Computed values

G₀W₀@HSE06 (with r2SCAN's spin-orbit coupling added) run on ZnPSeS2 [C2/m], start: HSE06 finished: min. Eg^dir (G0W0+SOC, HSE06 start) = 3.69 eV, difference between the lowest direct and fundamental band gaps (E_dir − Eg) from G₀W₀ on top of HSE06, including SOC = 0.37 eV
G₀W₀@HSE06 (with r2SCAN's spin-orbit coupling added) run on ZnIn₂SnO₆ [R3, rhombohedral], start: HSE06 finished: min. Eg^dir (G0W0+SOC, HSE06 start) = 3.75 eV, difference between the lowest direct and fundamental band gaps (E_dir − Eg) from G₀W₀ on top of HSE06, including SOC = 0.03 eV